DFT results

Compound; Space group; System; Theory; Cell parameter a [Å]; Volumetric mass density [g/cm3]; avg. NN distance r_NN [Å]; d_min(Hg–any atom) [Å]; observed
rocksalt mercuric oxide; #225; rock-salt (B1) input geometry; PBEsol; 4.845; 12.65; 2.423; 2.423; HgO (montroydite, orthorhombic, Pnma): density 11.1 g/cm³ (277 K)